Computed values

PBEsol gives Ge3S2Sb2SeTe3 in #8 (remark: doubtful: the cell and its end members may not have kept one structure) a ΔH_mix relative to Ge3Sb2Se3Te3 (Cm) and Ge3Sb2S3Te3 (Cm) of -0.220 meV/atom.